DFT results

DFT (PBE) run on CdZn3O4 (P3m1), neutral Zn vacancy (site 1 of 3), 32-atom cell (remark: doubtful: the moment doesn't fit the electron count, so bands are partly filled on this k-mesh) finished: cell spin magnetic moment = 1.836 Bohr magnetons, maximum site-projected spin moment = 0.351 Bohr magnetons
r2SCAN meta-GGA run on magnesium tin nitride MgSnN2 (R3m), C on the N site (CN) (next to 3 Mg and 1 Sn), substitution level 1/14 finished: cell spin magnetic moment = 1.074 Bohr magnetons, maximum site-projected spin moment = 0.412 Bohr magnetons
DFT (PBEsol) run on willemite-II Si3N4 (I-43d), Bi substituting for Si, 1 in 12 (remark: doubtful: the moment doesn't fit the electron count, so bands are partly filled on this k-mesh) finished: cell spin magnetic moment = 0.874 Bohr magnetons, maximum site-projected spin moment = 0.121 Bohr magnetons
DFT (PBE) run on ordered GaP0.5As0.5 (P3m1), neutral native As interstitial (As_i), periodic cell with 36 atoms (remark: doubtful) finished: cell spin magnetic moment = 0.500 Bohr magnetons, maximum site-projected spin moment = 0.141 Bohr magnetons
mBJ run on gallium aluminum nitride GaAl2N3 (Cm), neutral missing Al atom (VAl) (site 4 of 4), periodic cell with 36 atoms finished: cell spin magnetic moment = 3 Bohr magnetons, maximum site-projected spin moment = 0.553 Bohr magnetons
PBE+D3 run on zinc aluminum tin nitride ZnAl6SnN8 (Pm), O on the N site (ON) (site 4 of 6), substitution level 1/16 finished: cell spin magnetic moment = 0.926 Bohr magnetons, maximum site-projected spin moment = 0.290 Bohr magnetons
DFT (PBEsol) run on GeSb2Se4, Cl on the Se site (ClSe) (next to 3 Ge) in a sheet, substitution level 1/16 (remark: doubtful) finished: cell spin magnetic moment = 0.310 Bohr magnetons, maximum site-projected spin moment = 0.011 Bohr magnetons
DFT (PBE) run on ordered Ge0.5Si0.5O2 (Cmmm), Cl on the O site (ClO) (next to 1 Ge and 2 Si), substitution level 1/16 (remark: doubtful: the moment doesn't fit the electron count, so bands are partly filled on this k-mesh) finished: cell spin magnetic moment = 0.525 Bohr magnetons, maximum site-projected spin moment = 0.139 Bohr magnetons
revTPSS run on MgGe2Br6 (P-3m1), Sb substituting for Ge, 1 in 8 (remark: doubtful: the moment doesn't fit the electron count, so bands are partly filled on this k-mesh) finished: cell spin magnetic moment = 0.750 Bohr magnetons, maximum site-projected spin moment = 0.232 Bohr magnetons
DFT (PBE) run on aluminum indium nitride Al2InN3 (Cmc2_1), neutral missing N atom (VN) (3-fold site), periodic cell with 48 atoms (remark: doubtful) finished: cell spin magnetic moment = 0.105 Bohr magnetons, maximum site-projected spin moment = 0.006 Bohr magnetons
DFT (PBEsol) run on ordered Hf0.75Zr0.25O2 (P-4m2), Ta on the Hf site (TaHf) (site 2 of 2), substitution level 1/12 finished: cell spin magnetic moment = 0.943 Bohr magnetons
rev-vdW-DF2 run on tin platinum selenide Sn3PtSe8 (P-3m1), neutral missing Se atom (VSe) (site 2 of 4), periodic cell with 36 atoms (remark: doubtful) finished: cell spin magnetic moment = 0.289 Bohr magnetons, maximum site-projected spin moment = 0.024 Bohr magnetons
DFT (PBE) run on Ti3Co3GeSi2 (P31m), neutral Ge on the Si site (GeSi), periodic cell with 27 atoms (remark: doubtful) finished: cell spin magnetic moment = 0.270 Bohr magnetons
PBE+D3 run on Pb2SnBr2I4 (P3m1), S on the Br site (SBr) (next to 3 Pb), substitution level 1/8 finished: cell spin magnetic moment = 0.950 Bohr magnetons, maximum site-projected spin moment = 0.378 Bohr magnetons
DFT-LDA run on ordered In0.5Ga0.5S0.5Se0.5 (R3m), I on the Se site (ISe), substitution level 1/7 (remark: doubtful) finished: cell spin magnetic moment = 0.000 Bohr magnetons, maximum site-projected spin moment = 0.000 Bohr magnetons
PBE+U run on ordered Hf0.5Zr0.5O2 (I4_1/a), Ta on the Hf site (TaHf), substitution level 1/4 finished: cell spin magnetic moment = 0.945 Bohr magnetons, maximum site-projected spin moment = 0.627 Bohr magnetons